DFT results

We ran RPBE ΔSCF on r2SCAN+rVV10 geometries on an F atom (in CHF2; bonded to C; one of 2 alike) of reacted CF2 (turned into CHF2 (with H from the slab, on Ru)) on Ru(0001), with a full layer of H in fcc hollows (coverage 0.99 per nm²) (remark: not checked against measurements; other products may be lower) and found that its F 1s XPS chemical shift referenced to F bonded to C in the free CF2 molecule after addition of the adsorbate-free surface's work function is -4.87 eV.

We ran PBEsol ΔSCF on r2SCAN+rVV10 geometries on an F atom (in a molecule with no bond to the surface; bonded to Cl) of intact adsorbed ClF3 on amorphous SiO2 with a surface OH density of 4.1 nm⁻² (coverage 0.69 per nm²) (remark: not checked against measurements; one small patch, and a learned potential made the glass; the surface is metastable, as it has a lower form; less sure, as electrons probably drifted into a level that the hole pulls down) and found that its shift in fluorine 1s binding energy from that of fluorine bonded to chlorine at a distance of 1.61 Å in ClF3 vapour is -1.70 eV.

When an F atom (bonded to Si, and to Ga of the surface) of intact adsorbed SiF4 on clean a-InGaZnO4 slab (coverage 0.86 per nm²) is calculated with HSE06 ΔSCF on r2SCAN+rVV10 geometries (remark: not checked against measurements; one small patch, and a learned potential made the glass), the F 1s binding energy shift relative to F bonded to Si in gas-phase SiF4 is -3.05 eV.

When an F atom (bonded to C; one of 3 alike) of intact adsorbed CF3 on Cu(111) (clean surface) (coverage 1.14 per nm²) is calculated with RPBE ΔSCF on r2SCAN+rVV10 geometries (remark: not checked against measurements), the F 1s XPS chemical shift referenced to F bonded to H in the free HF molecule after addition of the adsorbate-free surface's work function is -3.83 eV.

When an F atom (bonded to C, and to Hf of the surface) of intact adsorbed hexafluoroacetylacetone (enol) on amorphous HfO2 with a surface OH density of 6.7 nm⁻² (coverage 0.84 per nm²) is calculated with HSE06 ΔSCF on r2SCAN+rVV10 geometries (remark: not checked against measurements; one small patch, and a learned potential made the glass; at best metastable, as a reacted form is lower; a bond of the surface opens), the F 1s core-level shift vs. C-bonded F lying 1.32 Å from its non-hydrogen neighbour in gaseous Hhfac is -1.21 eV.

We ran PBEsol ΔSCF on r2SCAN+rVV10 geometries on an F atom (bonded to B, and to Ru of the surface; one of 2 alike) of intact adsorbed BF3 on bare, unpassivated (110) RuAl (coverage 1.00 per nm²) (remark: not checked against measurements) and found that its F 1s XPS chemical shift referenced to F bonded to B in the free BF3 molecule after addition of the adsorbate-free surface's work function is -4.20 eV.

We ran PBEsol ΔSCF on r2SCAN+rVV10 geometries on an F atom (in a molecule with no bond to the surface; bonded to S; F-S 1.55 Å; one of 2 alike) of intact adsorbed SF4 on amorphous Al2O3 with a surface OH density of 7.2 nm⁻² (coverage 0.90 per nm²) (remark: not checked against measurements; one small patch, and a learned potential made the glass; the surface is metastable, as it has a lower form; partly dissociated, with a bond stretched by over 18%; at best metastable, as a reacted form is lower; less sure, as electrons probably drifted into a level that the hole pulls down) and found that its shift in fluorine 1s binding energy from that of fluorine bonded to sulfur at a distance of 1.56 Å in SF4 vapour is -0.59 eV.

We ran PBEsol ΔSCF on r2SCAN+rVV10 geometries on an F atom (bonded to Si of the surface) of reacted SiF2 (split into FSi (on Ni and Si) and F (on Si)) on clean NiSi(010) surface (indexed in Pnma with b as the shortest axis) (coverage 0.89 per nm²) (remark: not checked against measurements; the thin slab distorts; the surface is metastable, as it has a lower form; other products may be lower) and found that its F 1s XPS chemical shift referenced to F bonded to Si in the free SiF2 molecule after addition of the adsorbate-free surface's work function is -3.41 eV.

We ran PBEsol ΔSCF on r2SCAN+rVV10 geometries on an F atom (bonded to Hf; F-Hf 1.88 Å; one of 3 alike) of intact adsorbed HfF4 on Si(100)-(2×1), with one Cl on each dimer atom (coverage 0.85 per nm²) (remark: not checked against measurements; at best metastable, as a reacted form is lower) and found that its F 1s binding energy shift relative to F bonded to Hf in gas-phase HfF4 is -2.20 eV.

We ran PBEsol ΔSCF on r2SCAN+rVV10 geometries on an F atom (bonded to Mo; one of 4 alike) of intact adsorbed MoF6 on 0.25 ML O(fcc)/Ir(111)-(2×2) (coverage 0.98 per nm²) (remark: not checked against measurements; partly dissociated, with a bond stretched by over 18%; a bond of the surface opens) and found that its F 1s XPS chemical shift referenced to F bonded to Mo in the free MoF6 molecule after addition of the adsorbate-free surface's work function is -4.31 eV.

When an F atom (in F5Mo; bonded to Mo) of the adsorbed product of the step MoF6 → MoF5* + F* on bare Al(111) (coverage 0.91 per nm²) is calculated with RPBE ΔSCF on r2SCAN+rVV10 geometries (remark: not checked against measurements; the product may have lower forms; a charge-transfer final state, so the main line may lie higher), the F 1s XPS chemical shift referenced to F bonded to Mo in the free MoF6 molecule after addition of the adsorbate-free surface's work function is -5.66 eV.

When the O(N)-F(N) associate in GaN (charge +1, atom: F with 3 Ga at 1.91 to 2.43 Å, part of the defect) is calculated with HSE06 ΔSCF on r2SCAN geometries (remark: such values missed their lab check, which had only other elements), the F 1s BE shift referenced to the fluorine-on-nitrogen defect with charge +2 is -1.35 eV.

When the F(O)-C(O) associate in bixbyite In2O3 (charge +1, atom: F with 4 In at 2.17 to 2.57 Å and 3 O at 2.73 to 2.80 Å, part of the defect) is calculated with HSE06 ΔSCF on r2SCAN geometries (remark: such values missed their lab check, which had only other elements), the F 1s BE shift referenced to the fluorine-on-oxygen defect with charge +1 is -0.61 eV.

When an F atom (bonded to Zr of the surface) of reacted hexafluorobutadiene (split into C4F4 (on O and Zr) and 2 × F (on Zr)) on clean monoclinic ZrO2(-111) surface (coverage 0.75 per nm²) is calculated with HSE06 ΔSCF on r2SCAN+rVV10 geometries (remark: not checked against measurements; other products may be lower), the shift in fluorine 1s binding energy from that of fluorine bonded to carbon at a distance of 1.31 Å in C4F6 vapour is -6.09 eV.